1. LaAgTe2 in R-3m: PET-OMat-S+D3(BJ) (machine-learned potential) bulk modulus 48 GPa
2. W3NbCN3 in P3m1: WC calculated band gap 0.00 eV
3. PtZrHfS6 in P3m1: r2SCAN+D3(BJ) volume 21.2 Å³/atom
4. LiInMn2Sn2 in Imma: PBEsol+DMFT largest lasting moment of a d shell in the paramagnet 3.520 μB, largest instantaneous moment of a d shell 3.663 μB
5. mercury telluride (HgTe) in P3_221, +2.4% shear deformation between [11-20] and [0001]: optB88-vdW energy relative to the unstrained cell 0.901 meV/atom, shear stress 0.363 GPa
6. LuAP (LuAlO3) in R-3c: r²SCAN (remark: without LO-TO splitting) highest zone-center phonon frequency 781 cm-1
7. In3PBi2 in P3m1: PET-MAD-S 1.6 (machine-learned potential) shear modulus (Hill average) 18.90 GPa, Young's modulus (Hill average) 49.03 GPa, elastic constant C11 67.78 GPa, elastic constant C12 27.57 GPa, elastic constant C13 24.16 GPa, elastic constant C33 75.48 GPa
8. CuPSe in Pnma: PET-MAD-S 1.6 (machine-learned potential) volume 19.4 Å³/atom